Computed values

compound & symmetry & case & functional & remark & result \\
\hline
magnesium zinc arsenide (Mg2ZnAs2) & P3m1 & - & ensemble Monte Carlo (on r2SCAN's valleys corrected by HSE06) & with couplings borrowed from higher states & 600 K electron v_avg from x = 0 to 50 nm under an applied field of 100 kV/cm 0.75 10⁷ cm/s; v_drift (electrons, F = 100 kV/cm, T = 600 K) 0.66 10⁷ cm/s \\
magnesium germanium arsenide (MgGeAs2) & I-42d & - & ensemble Monte Carlo (on r2SCAN's valleys corrected by HSE06) & - & 600 K electron v_avg from x = 0 to 50 nm under an applied field of 100 kV/cm 0.40 10⁷ cm/s; v_drift (electrons, F = 100 kV/cm, T = 600 K) 0.21 10⁷ cm/s \\
chalcopyrite MgSnAs2 & I-42d & bands: hse06, direction: fastest, kelvin: 600, field: 100, length: 50, alpha: 0.68 & ensemble Monte Carlo (on r2SCAN's valleys corrected by HSE06, with an input set by hand) & with an input chosen by hand & 600 K electron v_avg from x = 0 to 50 nm under an applied field of 100 kV/cm 3.90 10⁷ cm/s; Monte Carlo electron mobility along the field at 600 K 1800 cm²/Vs \\
copper magnesium indium sulfide (CuMg2InS4) & I-42m & - & ensemble Monte Carlo (on r2SCAN's valleys corrected by HSE06) & - & 600 K electron v_avg from x = 0 to 50 nm under an applied field of 100 kV/cm 1.18 10⁷ cm/s; v_drift (electrons, F = 100 kV/cm, T = 600 K) 1.15 10⁷ cm/s \\
Li2HgGeO4 & Pmn2_1 & bands: hse06, direction: fastest, kelvin: 600, field: 100, length: 50 & ensemble Monte Carlo (on r2SCAN's valleys corrected by HSE06) & - & 600 K electron v_avg from x = 0 to 50 nm under an applied field of 100 kV/cm 0.48 10⁷ cm/s; Monte Carlo electron mobility along the field at 600 K 53 cm²/Vs \\
Sb2SiO5 & C2/c & bands: hse06, direction: fastest, kelvin: 600, field: 100, length: 50, height: 0.7 & ensemble Monte Carlo (on r2SCAN's valleys corrected by HSE06, with an input set by hand) & with an input chosen by hand & 600 K electron v_avg from x = 0 to 50 nm under an applied field of 100 kV/cm 0.17 10⁷ cm/s; Monte Carlo electron mobility along the field at 600 K 18 cm²/Vs \\
Ag3NSeO3 & R3c & - & ensemble Monte Carlo (on r2SCAN's valleys corrected by HSE06) & - & 600 K electron v_avg from x = 0 to 50 nm under an applied field of 100 kV/cm 0.37 10⁷ cm/s; v_drift (electrons, F = 100 kV/cm, T = 600 K) 0.39 10⁷ cm/s \\
Rb2Li2GeO4 & P-1 & - & ensemble Monte Carlo (on r2SCAN's valleys corrected by HSE06) & - & 600 K electron v_avg from x = 0 to 50 nm under an applied field of 100 kV/cm 0.17 10⁷ cm/s; v_drift (electrons, F = 100 kV/cm, T = 600 K) 0.17 10⁷ cm/s \\